Simulation summary

compound; space group; theory; result
BiGaO3; Pcca; DFT (r2SCAN); net magnetic moment μ 0.00 μB per atom
Ca3BN3; P4/mmm, No. 123; phonons at Γ and the response to a field (r2SCAN); "DC dielectric constant specified in the AMSET settings 15.7; effective phonon energy for polar optical scattering 58 meV"